Computed values

CrPO5 (#85) was studied in r²SCAN+rVV10 (remark: doubtful), where its me* equals 2.32 m_e.

AgInGeO4 (#82) was studied in r2SCAN, where its me* equals 0.29 m_e.

Pb4GeTe5 (#79) was studied in r2SCAN, where its me* equals 0.29 m_e.

Within HISS, MgCdSSe (#8) is found to have a me* of 0.21 m_e.